detachment of a ligand from Ir(acac)3* to form Ir(acac)2* and acac* on the (111) facet of iridium, acac: acetylacetonate / optB88-vdW//rev-vdW-DF2 (remark: this method puts whole depositions too far uphill) / reaction energy relative to isolated adsorbed species, without coadsorbate interactions: -0.99 eV
clean Ru(0001), reaction Ru(EtCp)(NC4H4) → C11H12NRu* + H* (by C-H scission; Ru(EtCp)(NC4H4) = (ethylcyclopentadienyl)(pyrrolyl)ruthenium) at a full inhibitor layer of butanethiol (bound by BuSH → C4H9S* + ½ H2; 5.7 per nm²), less one molecule per cell,, 1.57 nm² cell / optB88-vdW//r²SCAN+rVV10 (remark: not checked against measurements) / energy change of reaction from isolated reactants to adsorbed products: -0.24 eV
AlN(0001), with three F for every four top Al atoms, etch step *AlF + *N + HF(g) + H2O(g) → *AlF-F + *N-H + H2O(g) (HF splitting its H-F bond over AlF and N, with H2O as the proton's relay), at a site with one N that starts bonded to Al at 1.91, Al at 1.93, Al at 1.94 and Al at 1.95 Å, 1.00 nm² cell / r²SCAN+rVV10 (remark: not checked against measurements; other bonds change too; the polar slab has an unscreened field; the product isn't quite the equation's) / energy of reaction for infinitely separated reactants and products: -0.58 eV / reaction energy from separated reactants to adsorbed products: -3.18 eV
the reaction CHOH* → HCO* + H* on Si-terminated C54-TiSi2(111) / optB88-vdW//rev-vdW-DF2 (remark: not checked against measurements) / reaction energy relative to isolated adsorbed species, without coadsorbate interactions: -0.85 eV